[AK13] ZrGeO4 (I-4m2): calculated minimum direct energy gap = 4.003 eV
[SCAN0] ZnIr₂Se₄ (zinc iridium selenide) (Fd-3m): calculated minimum direct energy gap = 2.627 eV
[HSE] gold(III) phosphate (I-4): calculated minimum direct energy gap = 3.685 eV
[r2SCAN50] α-anhydrous magnesium sulfate, at 5 GPa: calculated minimum direct energy gap = 12.13 eV
[BEEF-vdW] CdAlPSe (R3m), on the lattice of ZnAlPSe: calculated minimum direct energy gap = 2.013 eV
[r2SCAN+D3(BJ)] In₃Ga₅Se₅S₃ (P3m1), at 1 GPa: calculated minimum direct energy gap = 1.245 eV
[r2SCAN+D3(BJ)] Hf₃TeSe₅ (P31m): calculated minimum direct energy gap = 1.423 eV
[mBEEF] CdAl₄As₄Te (R3m): calculated minimum direct energy gap = 1.322 eV
[r2SCAN+rVV10+SOC] SrGaAlS4 (P4/nbm): calculated minimum direct energy gap = 3.410 eV
[HSE] sodium lutetium sulfide (R-3m), -1.5% biaxial strain in the (0001) plane: calculated minimum direct energy gap = 4.180 eV
[DD-RSH-CAM] ZnThBr₆ (zinc thorium bromide) (C2/m): calculated minimum direct energy gap = 5.159 eV
[DSH] BaPb₃S₄ (barium lead sulfide) (Cmmm), +1.6% uniaxial strain along [010]: calculated minimum direct energy gap = 1.508 eV
[HSE] CsAgO₂ (cesium silver oxide) (C2/c), on the lattice of RbAgO2: calculated minimum direct energy gap = 3.022 eV
[DD-PBE0] Al₆N₅P (P31m), +2.4% biaxial strain in the (0001) plane: calculated minimum direct energy gap = 4.331 eV
[PBEsol+D3] LiSb₃O₄I₂ (Amm2): calculated minimum direct energy gap = 2.010 eV
[PBEsol+D3] Zn2SnGeAs4 (I-4) (remark: doubtful: the gap is so narrow that the bands may be crossed or inverted): calculated minimum direct energy gap = 0.031 eV